Calculated properties

## BiTeO4 in Cc, neutral O vacancy (site 8 of 8), 24-atom cell
mBEEF results
calculated largest gap near E_F: 1.959 eV
calculated electronic gap between occupied and empty levels: 1.959 eV